Computed values

CCSD(T)//ωB97X-D3(BJ) gives the gas-phase dissociative ionization e⁻ + NiCl(NH2) → NiCl⁺ + NH2 + 2 e⁻ (remark: not checked against measurements) a thermodynamic threshold (T = 0 K) of 12.46 eV.